{"formula": "Sr₂SbAs₅", "sg": "Cm", "xc": "HISS", "energy of mixing from SrSb3 and SrAs3 in the C2/m structure [meV/atom]": 8.782}